Calculated properties

alpha-YPS(100) slab (space group P-1) by r²SCAN => E_surf 0.79 J/m2